First-principles data

Task: estimate the WC result for trigonal indium gallium phosphide InGa2P3 [P3m1, no. 156] (+1.5% (0001) biaxial strain).
Answer: hole effective mass (harmonic mean over directions) 0.174 m0

Q: What does optB88-vdW give for rhombohedral ordered Sc0.5In0.5N [R-3m, no. 166] (uniaxially strained by +3% along [0001], zero transverse strain)?
A: The hole effective mass (harmonic mean over directions) is 0.444 m0.

Q: What does revPBE give for rhombohedral thallium vanadium carbide TlVC2 [R3m, no. 160] (remark: doubtful: the gap is so narrow that the bands may be inverted)?
A: The hole effective mass (harmonic mean over directions) is 0.547 m0.

Task: estimate the PBEsol result for tetragonal magnesium telluride MgTe3 [P-421m, no. 113] (remark: doubtful).
Answer: hole effective mass (harmonic mean over directions) 0.317 m0

Task: estimate the GLLB-SC result for witherite (barium carbonate).
Answer: hole effective mass (harmonic mean over directions) 4.204 m0

Task: estimate the r2SCAN result for Mg2CdZn5O8 [Cm] (+0.5% biaxial strain in the (001) plane).
Answer: hole effective mass (harmonic mean over directions) 0.868 m0, ΔE vs. the undeformed cell 0.293 meV/atom and average in-plane stress (tensile positive) 0.819 GPa

Q: What does GLLB-SC give for trigonal Hf1 S2 Se2 Zr1 [P3m1, no. 156] (-1.2% (0001) biaxial strain)?
A: The hole effective mass (harmonic mean over directions) is 0.326 m0.

Q: What does PBE give for tetragonal potassium tantalum niobium oxide K2TaNbO6 [P4mm, no. 99] (uniaxially strained by +1.5% along [100], zero transverse strain) (remark: doubtful)?
A: The hole effective mass (harmonic mean over directions) is 1.553 m0.